DFT results

Within DD-PBE0 on HSE06 geometries, Pt on Si's site in diamond cubic Si (Fd-3m) (charge +1, spin 1/2, about C3v symmetry, nucleus: Si with 3 Si at 2.35 to 2.38 Å and 1 Pt at 2.36 Å, 3.93 Å from the atom with the most spin, mean of 3 alike) is found to have a net unpaired spin inside the atomic Voronoi polyhedron of 0.046 electrons.
Within r²SCAN on HSE06 geometries, a silicon–carbon divacancy (V_Si–V_C) in 4H-SiC (4H polytype, charge +1, spin 3/2, on the hexagonal site of C and the hexagonal site of Si, about C3v symmetry, nucleus: Si with 4 C at 1.88 to 1.89 Å, 4.61 Å from the atom with the most spin, mean of 3 alike) (remark: a state with opposed spins is lower; not HSE06's ground state) is found to have a net unpaired spin inside the atomic Voronoi polyhedron of 0.007 electrons.